First-principles data

Within BEEF-vdW on rescaled rev-vdW-DF2 geometries, outward hopping of atomic F at the Ir(111) facet (F at 1.7 atoms/nm², initial state the most stable site 2.15–4.3 Å beneath the surface, final state the most stable surface site) (remark: not checked against measurements; the saddle leads to a state with a displaced host atom; not the effective barrier, as the route passes a lower minimum that would trap the atom) is found to have an energy of the saddle point relative to the starting site (without zero-point energy) of 0.01 eV.
Within RPBE on rescaled rev-vdW-DF2 geometries, F out-diffusion at the Si-terminated C54-TiSi2(111) surface (axes a < b < c, 1.5 F atoms/nm², from its most stable site 2.15 to 4.3 Å deep to that up to 2.15 Å deep) (remark: not checked against measurements; the clean surface is partly reconstructed; a host atom moved far off its site; a lower route may have been missed; not the effective barrier, as the route passes a lower minimum that would trap the atom) is found to have an energy of the saddle point relative to the starting site (without zero-point energy) of 0.69 eV.
inward nitrogen diffusion at MoSi2(112) (tetragonal phase, Si-terminated) (N coverage 4.8 nm⁻² (4 per cell), least strongly bound atom, lowest-energy subsurface site at depth ≤ 2.15 Å → lowest-energy site at depth 2.15–4.3 Å, others stay on the surface) was studied in BEEF-vdW on rescaled rev-vdW-DF2 geometries (remark: not checked against measurements; not the effective barrier, as the route passes a lower minimum that would trap the atom), where its energy of the saddle point relative to the starting site (without zero-point energy) equals 1.75 eV.